Formula & Space group & System & Method & Result \\
\hline
ordered Cd$_{0.25}$Zn$_{0.75}$S$_{0.5}$Se$_{0.5}$ & Cmm2, no. 35 & in the unit cell of PbZn$_3$S$_2$Se$_2$ & hybrid DFT (HSE06) & electron effective mass 0.15 m0 \\
SrMgSn$_2$Se$_4$ & Cmmm, no. 65 & - & LAK & formation energy per atom -1.02 eV atom⁻¹ \\